- monoclinic SrAsH (space group P2_1/m, no. 11): PET-OMAD-S (machine-learned potential) volume per atom 21 Å³/atom
- tetragonal YCu4Zn2 (space group I4/mmm, no. 139), under biaxial strain of +1.5% in the (001) plane: r²SCAN+SOC volume per atom 15 Å³/atom
- tetragonal CaAu3Si (space group I4mm, no. 107): HISS (remark: doubtful: it relaxed to a cell whose proportions differ from the given one's by over 8%) electronic density of states near the Fermi level (within about 0.2 eV) 0.280 states/eV per atom
- orthorhombic Li4AuNI2 (space group Immm, no. 71): rev-vdW-DF2 calculated Eg (direct) 1.525 eV
- trigonal KAsS2 (space group P-3m1, no. 164): PET-OMAD-S+D3(BJ) (machine-learned potential) wavenumber of the lowest-lying optical phonon at the Brillouin zone centre (negative if imaginary) 31.05 cm⁻¹
- LiLuC (space group F-43m): DFT-HSE06 calculated electronic band gap 1.5 eV
- cubic V6CuAu (space group Pm-3, no. 200): DFT-HSE06 (remark: doubtful) formation energy from the elements 0.0 eV/atom
- rhombohedral Ga7As4Sb3 (space group R3m, no. 160): DFT-r2SCAN formation energy from the elements -0.3 eV/atom
- orthorhombic VAlB (space group Cmcm, no. 63): DFT-PBEsol resistivity ρ at 300 K 20 μΩ·cm
- monoclinic BAl3P2Sb2 (space group Cm, no. 8): DFT (LDA) (remark: doubtful: it includes the strain energy of another functional's geometry) formation energy from the elements -0.1 eV/atom
- Au4In2Sn3BiSb2 (space group I-42m): DFT-PBEsol volume per atom 25 Å³/atom
- tetragonal CaNiGeSi2 (space group I4mm, no. 107): DFT-r2SCAN calculated electronic band gap 0.0 eV